When ZrTiO4 (Cm) (+1.2% biaxial strain in the (010) plane) is calculated with DFT (PBEsol), the distance from titanium to the furthest atom in its first coordination sphere is 2.259 Å and the ε_zz (z normal to the (010) plane) is -0.943 %.